First-principles data

La2Co2GaC (Immm) by r2SCAN meta-GGA -> bulk modulus 89 GPa
double perovskite La$_{2}$CuRhO$_{6}$ by r2SCAN meta-GGA -> energy of formation -2.33 eV per atom
Fr4ZnAs2 (R-3m) by r2SCAN+rVV10 -> electron mass (in the ab plane) 0.22 m_e, electron mass (along c) 0.23 m_e
CoNi$_{2}$ (Pnma, No. 62) by r2SCAN meta-GGA -> bulk modulus 223 GPa